DFT results

[r2SCAN ΔSCF on r2SCAN+rVV10 geometries] clean (110) surface of RuAl, C atom (bonded to H and 2 C, and to Ru of the surface; one of 2 alike) of intact adsorbed (benzene)(1,3-cyclohexadiene)ruthenium, coverage 1.00 per nm² (remark: its lab check passed, but had no case like this; partly dissociated, with a bond stretched by over 18%; at best metastable, as a reacted form is lower): C 1s core-level binding energy relative to E_F (calibrated against one experimental peak) = 284.21 eV
[LAK + Boltzmann transport with a constant mean free path] IrGe4 (P3121), r2SCAN structure (remark: the same calculation in r2SCAN missed its lab check; so anisotropic that a polycrystal's value can lie far from the mean): apparent charge-carrier density from the modulus of the mean Hall constant at 295 K = 0.316 ×10²² cm⁻³
[rev-vdW-DF2] the reaction cyclo[C(CHCH3)CHCHCHCH]* + O* → cyclo[C(CHCH2)CHCHCHCH]* + OH* on Rh(111): C-H separation at the saddle point for the dissociating bond = 1.41 Å, H–O distance in the transition state, forming bond = 1.31 Å, TS imaginary mode frequency with a frozen slab (absolute value) = 1525 cm^-1, net QTAIM charge on the adsorbate in the transition state = -0.81 e, ZPE correction to E_a,fwd = -0.17 eV
[HSE06 hybrid DFT] SiO2 film on the Si(111) substrate, O atom (bonded to 2 Si at 1.62 to 1.64 Å with an angle of 120°; 1.6 Å from the defect's centre; 4.4 Å into the amorphous SiO2 from the interface) at a Si dangling bond (backed by three O) (charge 0; spin moment 1 μB; 4.8 Å into the amorphous SiO2 from the interface) in a stack (remark: one small model of the interface): IAO partial charge on O in the ground state = -0.92 e
[RPBE//rev-vdW-DF2] BHOC(CH3)(CHC(CH3)(O))(a) → BOC(CH3)(CHC(CH3)(O))(a) + H(a) on ruthenium(0001) (remark: not checked against measurements): ΔE of reaction with adsorbates at infinite separation = 0.01 eV
[r2SCAN + spin-orbit coupling] LaAg2 (No. 74), r2SCAN structure, axes a < b < c: resistivity–mean free path product for transport along a, constant-λ approximation = 12.9 ×10⁻¹⁶ Ω m², product of bulk resistivity and electron mean free path for current along b, with constant mean free path = 18.0 ×10⁻¹⁶ Ω m², ρ₀λ product along c (constant mean free path approximation) = 15.3 ×10⁻¹⁶ Ω m², resistivity × mean free path (constant MFP, based on direction-averaged conductivity) = 15.1 ×10⁻¹⁶ Ω m²
[HSE06 hybrid DFT] gallium nitride (GaN), Sb at the N position, net spin 1 μB at charge +3 and 2 μB at charge +2 (remark: the spin is unsure): mass-weighted structural difference ΔQ = (Σ m_i ΔR_i²)^½ between charge states +3 and +2 = 6.82 amu^½ Å, ΔR_max between charge states +3 and +2 = 0.61 Å
[PBE0-D3(BJ)//ωB97X-D3(BJ)] the gas-phase dissociative electron attachment e⁻ + AlH3(PH3) → AlH2(PH3) + H⁻ (remark: not checked against measurements): reaction threshold energy from thermochemistry at 0 K = 2.77 eV
[r2SCAN+rVV10] antipolar Pbca-ZrO2 with 6.25% of the host cations replaced by titanium, clamped to the polar phase's (001) plane at -3% biaxial strain, in its own lowest orientation, one quasi-random Zr30Ti2O64 cell (remark: not checked against measurements): energy referenced to the polar Pca21 film = -81.0 meV per formula unit
[r2SCAN-D4//ωB97X-D3(BJ)] gas-phase ion-pair formation e⁻ + CoCp → Co⁺ + Cp⁻ + e⁻ (remark: not checked against measurements): reaction threshold energy from thermochemistry at 0 K = 9.16 eV
[TASK on r2SCAN+rVV10 geometries] tetragonal P4mm KNbO3(001) slab between two Ru-terminated RuAl(001) contacts held at the same potential, 17 cation planes thick, ending in KO, CsCl-type RuAl strained to fit the film, abrupt single-domain model (remark: the same calculation in r2SCAN+rVV10 missed its lab check; the electrode is strained by up to 5.8%; sensitive to the k-mesh; carriers spilled into the film in r2SCAN+rVV10, so barriers and fields reflect a pinned band edge, not the interface; includes any change in the interface's bonding): electron barrier with polarization pointing away from the electrode minus that with it pointing toward the electrode = 0.52 eV
[ωB97M-V//PBE0-D3(BJ)] gas-phase reaction AuMe(NH3) → AuMe + NH3 (remark: this method missed its lab check): bond dissociation enthalpy, ΔH_298 = 122.9 kJ mol⁻¹, ΔG_rxn at 298 K and 1 bar = 83 kJ mol⁻¹, ΔG_rxn at 500 K and 1 bar = 54 kJ mol⁻¹, ΔG_rxn at 700 K and 1 bar = 27 kJ mol⁻¹